formula & space group & case & method & result \\
\hline
hexagonal ZrO & - & at 5 GPa & GGA-PBEsol & average DOS within approximately ±0.2 eV of the Fermi level 0.048 states/eV per atom \\
MoCo4Al5 & P4/mmm & -1% biaxial strain in the (100) plane & GGA-PBEsol & volume per atom 11.9 Å^3/atom \\